Calculated properties

formula & symmetry & method & result \\
\hline
Ga4P3As & Amm2 & AM05 & volume 21.2 Å³ per atom \\
Ga5AlN6 & R3 & PET-OMat-S (machine-learned potential) & volume 11.6 Å³ per atom \\
CuY₂O₄ & I4/mmm & PET-OMat-S (machine-learned potential) & volume 12.6 Å³ per atom \\
TaGeSi & I4mm & DFT-PBEsol & density of states at the Fermi level 0.282 states/eV per atom; mean Fermi velocity 7.761 10⁵ m/s \\